DFT results

In<sub>5</sub>P<sub>3</sub>Sb<sub>2</sub> (C2, monoclinic), neutral In vacancy (site 2 of 3), 30-atom cell, chemical potentials of the pure elements by DFT (LDA) (remark: doubtful: it includes the strain energy of another functional's geometry) → E<sub>f</sub> 3.35 eV
In<sub>8</sub>Al<sub>2</sub>As<sub>8</sub>BiSb (Pm, monoclinic) by PBEsol+D3 (remark: doubtful: it includes the strain energy of another functional's geometry) → formation energy from the elements -0.18 eV per atom
Ga6Al2P7Sb (P1) by DFT-r2SCAN → lattice parameter a 3.920 Å, cell parameter along the b axis 8.753 Å, lattice constant c 10.38 Å
AuCaBa<sub>2</sub> (R3m, rhombohedral), neutral native Ba interstitial, cell size N<sub>atoms</sub> = 28 by DFT-PBEsol (remark: doubtful: the cell, or its vacuum, may be too small for this result) → DOS within ~0.4 eV of E<sub>F</sub> 1.151 states/eV per atom
Sc3Ti5N8 (R-3m), neutral N vacancy (next to 3 Sc and 3 Ti), 32-atom cell by SOGGA11 → DOS within ~0.4 eV of E<sub>F</sub> 0.371 states/eV per atom
Mo<sub>3</sub>TaS<sub>7</sub>Te (P3m1, trigonal), neutral native Ta interstitial, 36-atom cell, chemical potentials of the pure elements by rMS-RPBEl (remark: doubtful: it includes the strain energy of another functional's geometry) → E<sub>f</sub> 1.96 eV
PuCo2 (Fd-3m), Fe substituting for Co, 1 in 16 by DFT (LDA) (remark: doubtful) → DOS within ~0.4 eV of E<sub>F</sub> 2.315 states/eV per atom, spin polarization around the Fermi energy 68.79 %, total magnetic moment per cell 26.18 Bohr magnetons, maximum spin magnetic moment on a single atom 4.353 Bohr magnetons
PtMnBaO<sub>6</sub> (P312, trigonal) by CHGNet 0.3.0 (machine-learned potential) → atomic volume 15.3 Å^3/atom